Calculated properties

Compound  Case  Method  Remark  Quadrupole coupling C_Q of ⁷¹Ga [MHz]  Field-gradient asymmetry η
amorphous In-Ga-Zn-O (In:Ga:Zn = 1:4:1)  Ga atom (bonded to 4 O; 3.35 Å from the defect) at interstitial H (charge -1; as H on metal; nearest metals Ga at 1.6 Å, Ga at 2.2 Å, Ga at 3.2 Å, Ga at 3.3 Å and In at 3.4 Å)  r2SCAN  such values missed their lab check; a learned potential made the glass; usually not the lowest form at this charge; includes a lasting rearrangement of the glass; the sign means little, as η is near 1  7.7  0.94